Computed values

compound & theory & remark & result \\
\hline
PtSn₂/N-terminated diamond(110) Schottky junction & r2SCAN with HSE06 band edges & this method failed its lab check & Schottky barrier Φn 1.75 eV; Schottky barrier Φp 3.54 eV \\
F-43m ZnTe(110) on F-43m InP(110) & r2SCAN+rVV10 with HSE06 band edges & - & valence band step from InP to ZnTe 0.29 eV; conduction band step from InP to ZnTe 0.94 eV \\
R-3m Ti8C5(0001) on P63/mmc Tm(0001) & r2SCAN+rVV10 & - & W_sep 3.99 J/m²; shortest interatomic distance across the interface 2.38 Å; work function of Ti₈C₅ minus that of Tm 1.48 eV \\
Pt(111) on LiTaO3(11−20) (lithium niobate structure) & r2SCAN+rVV10 & - & interfacial spacing d 1.96 Å \\
tetragonal FeNi(001) on tetragonal Cu₂CdGeSe₄(001) & r2SCAN+rVV10 & - & shortest interatomic distance across the interface 2.33 Å; interface dipole barrier -0.33 eV \\
Ta(110) on an AlN(101̄0) substrate & r2SCAN+rVV10 & this method failed its lab check & W_sep 3.42 J/m²; W_adh (upper limit 2 × metal surface energy) 3.42 J/m²; wetting angle 79 ° \\
V3Rh on Si(110) & r2SCAN with HSE06 band edges & this method failed its lab check & Schottky barrier Φn 0.60 eV; Schottky barrier Φp 0.52 eV \\
cubic In₂O₃(110) on zinc-blende BeTe(110) & r2SCAN+rVV10 & - & W_sep 1.07 J/m²; shortest interatomic distance across the interface 1.49 Å; interface dipole barrier -1.18 eV \\